DFT results

Ba8Pt2Pd3 [C2/m], neutral Va_Pd (site 1 of 2), 26-atom supercell / optB88-vdW / density of states within about 0.4 eV of the Fermi level: 0.552 states/eV per atom
RuPt4NiGe4 [Amm2], neutral C_i, 30-atom supercell / DFT-r2SCAN / density of states within about 0.4 eV of the Fermi level: 0.439 states/eV per atom
Nb11W5 [Pm-3m], neutral Va_Nb (next to 3 Nb and 5 W), 32-atom supercell / DFT-HSE06 / density of states within about 0.4 eV of the Fermi level: 0.783 states/eV per atom
La4Co2PdAuC2 [I4/mmm] / DFT (LDA) / density of states within about 0.4 eV of the Fermi level: 0.586 states/eV per atom
NbRhAs2 [Pnma], Ni substituting for Rh, 1 in 8 / r2SCAN+rVV10 / density of states within about 0.4 eV of the Fermi level: 0.424 states/eV per atom
Ir3InB [R-3m], Hg_In, 1/7 substitution / DFT-r2SCAN / density of states within about 0.4 eV of the Fermi level: 0.392 states/eV per atom
Co3Cu [P-6m2] / DFT-HSE06 / density of states within about 0.4 eV of the Fermi level: 0.304 states/eV per atom / spin polarisation near the Fermi level: -27.56 % / largest spin moment on one atom: 2.125 μB
HfGe [Fm-3m] / rev-vdW-DF2 / density of states within about 0.4 eV of the Fermi level: 0.260 states/eV per atom
ZrSnPt3Se10 [P3m1] / optB88-vdW / density of states within about 0.4 eV of the Fermi level: 0.172 states/eV per atom
Au5Ag [P4/mmm] / DFT (LDA) / density of states within about 0.4 eV of the Fermi level: 0.302 states/eV per atom
Mo3VS5Se3 [Pm], neutral vanadium on the Se site (site 2 of 3), 24-atom supercell / DFT-r2SCAN (remark: doubtful) / density of states within about 0.4 eV of the Fermi level: 0.172 states/eV per atom / spin polarisation near the Fermi level: -5.92 % / net spin moment of the cell: 0.924 μB / largest spin moment on one atom: 1.781 μB
Mg3Y3PdCuAl [P3], neutral Y_i, 27-atom supercell / DFT-HSE06 / density of states within about 0.4 eV of the Fermi level: 0.500 states/eV per atom
Ti4GeN2O [Amm2] / HSEsol / density of states within about 0.4 eV of the Fermi level: 0.368 states/eV per atom
Mg2LaSi2 [I4/mmm], neutral Mg vacancy, 25-atom cell / mBEEF / density of states within about 0.4 eV of the Fermi level: 0.449 states/eV per atom
Ag8As [I4/mmm], Pd_Ag (next to 10 Ag and 2 As), 1/24 substitution / r2SCAN+SOC / density of states within about 0.4 eV of the Fermi level: 0.295 states/eV per atom
Pt2Co3Ni2Al7 [P2/m] / TPSS / density of states within about 0.4 eV of the Fermi level: 0.405 states/eV per atom / spin polarisation near the Fermi level: -7.80 % / largest spin moment on one atom: 0.851 μB
Ca2Zn7Ga [P-4m2], neutral Va_Zn (site 1 of 5), 30-atom supercell / DFT-r2SCAN / density of states within about 0.4 eV of the Fermi level: 0.401 states/eV per atom
BaLaCuO4 [I4mm], Cd_Cu, 1/5 substitution / r2SCAN+SOC (remark: doubtful: the average over energy may be far from the value at the Fermi level itself, and can even change the other way) / density of states within about 0.4 eV of the Fermi level: 0.265 states/eV per atom
NbMoSe4 [R3m] / DFT (LDA) / density of states within about 0.4 eV of the Fermi level: 0.408 states/eV per atom
ZrTa3Ir4Si4 [Pm], neutral Ir vacancy (site 3 of 4), 24-atom cell / r2SCAN+D3(BJ) / density of states within about 0.4 eV of the Fermi level: 0.398 states/eV per atom
Mg2Rh3Si [Cmmm], neutral Va_Mg (next to 6 Mg and 8 Rh), 36-atom supercell / TASK / density of states within about 0.4 eV of the Fermi level: 0.273 states/eV per atom
Ta2CrPd9 [P4/mmm], neutral B_i, 24-atom supercell / DFT-PBEsol / density of states within about 0.4 eV of the Fermi level: 0.704 states/eV per atom / spin polarisation near the Fermi level: 10.27 % / net spin moment of the cell: 8.339 μB
Y2BiO2 [I4/mmm], Hf_Y, x_Hf = 25% / DFT-HSE06 (remark: doubtful: the average over energy may be far from the value at the Fermi level itself, and can even change the other way) / density of states within about 0.4 eV of the Fermi level: 0.153 states/eV per atom
ordered PtSe1.5Te0.5 [P2/m], Bi_Te, 1/4 substitution / DFT-r2SCAN / density of states within about 0.4 eV of the Fermi level: 0.236 states/eV per atom
Ba4BiSe2 [I41/amd], neutral Se vacancy, 28-atom cell / DFT-HSE06 (remark: doubtful: the average over energy may be far from the value at the Fermi level itself, and can even change the other way) / density of states within about 0.4 eV of the Fermi level: 0.649 states/eV per atom
MgScCu2Ga2 [P-3m1] / r2SCAN+rVV10 / density of states within about 0.4 eV of the Fermi level: 0.397 states/eV per atom
HfPt2NiSi4 [Pm], Ge_Si (next to 2 Ni), 1/16 substitution / DFT-PBEsol / density of states within about 0.4 eV of the Fermi level: 0.362 states/eV per atom
Sr4YSe5 [I4/m], neutral Va_Sr, 30-atom supercell / DFT-PBEsol / density of states within about 0.4 eV of the Fermi level: 0.168 states/eV per atom
Nb7ReRh8 [C2/m], far pair / DFT-PBEsol / density of states within about 0.4 eV of the Fermi level: 0.768 states/eV per atom
Pd6CuGa [P4/mmm] / r2SCAN+rVV10 / density of states within about 0.4 eV of the Fermi level: 0.831 states/eV per atom
L12 VIr3, As_Ir, 1/24 substitution / r2SCAN+SOC / density of states within about 0.4 eV of the Fermi level: 0.693 states/eV per atom
FeCo2Al8 [Immm], neutral Al vacancy (11-fold site), 33-atom cell / DFT-r2SCAN (remark: not the ground state) / density of states within about 0.4 eV of the Fermi level: 0.283 states/eV per atom / spin polarisation near the Fermi level: 5.59 % / net spin moment of the cell: 3.858 μB / largest spin moment on one atom: 2.033 μB